{"formula": "quartz (SiO2)", "sg": "P3221", "case": "S_O–H_i complex, net spin 0 μB at charge +1 and 1 μB at charge 0, in a metastable form at charge 0", "xc": "DFT-r2SCAN", "remark": "one charge is never the lowest (negative U); one vibration describes it poorly; such values missed their lab check", "Huang–Rhys factor S for relaxation in charge state +1 from the geometry of charge state 0": 48, "effective phonon frequency ħΩ for charge state +1 in the +1/0 configuration coordinate diagram [meV]": 83, "effective phonon frequency ħΩ for charge state 0 in the +1/0 configuration coordinate diagram [meV]": 50}